Calculated properties

We ran r2SCAN+U on CrV2O6 (P42/mnm) and found that its ΔE$_{f}$ is -2.36 eV atom⁻¹.

When BaCdBiF (P4/nmm) is calculated with r2SCAN+rVV10, the ΔE$_{f}$ is -1.96 eV atom⁻¹.

When Tl2CrNp2S6 (C2/m) is calculated with r2SCAN+rVV10, the ΔE$_{f}$ is -1.29 eV atom⁻¹.

We ran r2SCAN+U on AgCuPd$_{2}$F$_{8}$ (C2/m) and found that its ΔE$_{f}$ is -1.48 eV atom⁻¹.

When Mn$_{3}$NiIr$_{4}$ (Pmmm) is calculated with r2SCAN meta-GGA, the ΔE$_{f}$ is -0.34 eV atom⁻¹.

We ran r2SCAN meta-GGA on Sc$_{2}$Ti$_{2}$Sn$_{2}$N (I4/mmm) and found that its ΔE$_{f}$ is -1.05 eV atom⁻¹.

We ran r2SCAN+rVV10 on GaSn$_{2}$Bi (R3m) and found that its ΔE$_{f}$ is 0.13 eV atom⁻¹.

When PoS2 (C2/m) is calculated with r2SCAN+rVV10, the ΔE$_{f}$ is 0.00 eV atom⁻¹.

We ran r2SCAN meta-GGA on Hf$_{3}$Ti$_{3}$NiSb$_{2}$ (P$\bar{6}$2m) and found that its ΔE$_{f}$ is -0.48 eV atom⁻¹.

We ran r2SCAN+rVV10 on Tl$_{2}$TeO$_{2}$F$_{4}$ (C2/m) and found that its ΔE$_{f}$ is -1.75 eV atom⁻¹.

When Ti$_{2}$RuIr (P4/mmm) is calculated with r2SCAN meta-GGA, the ΔE$_{f}$ is -0.87 eV atom⁻¹.

When Y$_{6}$NiS$_{4}$ (Cmcm) is calculated with r2SCAN meta-GGA, the ΔE$_{f}$ is -1.73 eV atom⁻¹.

We ran r2SCAN meta-GGA on LaSnSi (Cmcm) and found that its ΔE$_{f}$ is -0.65 eV atom⁻¹.

We ran r2SCAN+U on MnSc$_{2}$UO$_{8}$ (Cmmm) and found that its ΔE$_{f}$ is -3.12 eV atom⁻¹.

We ran r2SCAN meta-GGA on Ca2Cu3Ga4Si (P-4m2) and found that its ΔE$_{f}$ is -0.36 eV atom⁻¹.

When K$_{3}$LiP$_{2}$O$_{7}$ (C222$_{1}$) is calculated with r2SCAN meta-GGA, the ΔE$_{f}$ is -2.50 eV atom⁻¹.

When Sc$_{5}$Au$_{2}$Ga$_{2}$ (Cmce) is calculated with r2SCAN meta-GGA, the ΔE$_{f}$ is -0.71 eV atom⁻¹.

When Sr$_{2}$Au$_{3}$Ga$_{4}$Si (P$\bar{4}$m2) is calculated with r2SCAN meta-GGA, the ΔE$_{f}$ is -0.56 eV atom⁻¹.

When C$_{4}$H$_{6}$S$_{3}$ (P2$_{1}$/c) is calculated with r2SCAN+rVV10, the ΔE$_{f}$ is -0.04 eV atom⁻¹.

We ran r2SCAN meta-GGA on CeZn2Ga2 (I4/mmm) and found that its ΔE$_{f}$ is -0.51 eV atom⁻¹.

We ran r2SCAN+rVV10 on C15H13HgNOS2 (Cc) and found that its ΔE$_{f}$ is -0.01 eV atom⁻¹.

When K$_{2}$RaF$_{4}$ (I4$_{1}$/amd) is calculated with r2SCAN meta-GGA, the ΔE$_{f}$ is -3.37 eV atom⁻¹.

When C$_{6}$H$_{12}$O$_{4}$ (P2/c) is calculated with r2SCAN+rVV10, the ΔE$_{f}$ is -0.26 eV atom⁻¹.

We ran r2SCAN meta-GGA on CaLa$_{2}$Au$_{3}$ (P4/mmm) and found that its ΔE$_{f}$ is -0.83 eV atom⁻¹.